TiN(001)/a-HfO$_{2}$/TiN(001) stack, Ti atom (bonded to 5 N at 2.01 to 2.16 Å; 2.2 Å from the defect's centre; in the electrode's outer plane) at an O vacancy (2.2 Å into the amorphous HfO2 from the electrode's outer plane) in a stack by PBEsol ΔSCF on r²SCAN geometries (remark: atoms' shifts narrowly missed their lab check; one small model of the interface; the stack has a lower, rebuilt form; includes a wider rearrangement of the stack; atoms move off their sites) → core-level Ti 2p binding-energy shift (relative to the same atom without the defect) -0.16 eV, initial-state part of the Ti 2p shift (relative to the same atom without the defect) -0.22 eV, final-state (screening) part of the Ti 2p shift (relative to the same atom without the defect) 0.06 eV
interstitial oxygen near the interface between amorphous HfO$_{2}$ and monolayer WS$_{2}$, 0.1 Å into the monolayer WS2 from interface 1, bonded to 1 S at charge 0, bonded to 1 H + 1 Hf at charge -2, Fermi level at the VBM of monolayer WS2, against O2 molecules by r²SCAN+rVV10 (remark: one site in one model; the defect moves or rebonds away from this site; not checked against measurements) → formation energy (charge -2) 0.77 eV
solid Mn(C5H5)(C3H2F2)(CO)2 (C3H2F2 has SMILES C=C=C(F)F), crystal of discrete molecules packed in P$\bar{1}$, 2 f.u. in the primitive cell by rev-vdW-DF2 (remark: this method missed its lab check on differences between like compounds; this functional's sublimation energies depend on the pseudopotentials) → static sublimation energy (no vibrations) 92.5 kJ/mol, sublimation enthalpy at 298 K 87.4 kJ/mol, energy to separate the crystal into unrelaxed molecules 96.3 kJ/mol, energy change of a free molecule on relaxing from its shape in the crystal -3.8 kJ/mol
Ca-doped InAs (F-43m, 6.25% of In sites substituted, 1.1×10²¹ cm⁻³), periodically arranged neutral impurities, cell dimensions from r2SCAN+rVV10 for the undoped crystal, no spin-orbit interaction by HSE06 on r²SCAN geometries (remark: not checked against measurements) → band velocity relative to the undoped band's (corrected for the array's band folding, at the Fermi surface) 0.80, spectral weight kept by the unfolded band (at the Fermi surface) 86 %, share of the band on Ca (at the Fermi surface) 3.0 %, share of the band on the replaced atom before doping (at the Fermi surface) 1.7 %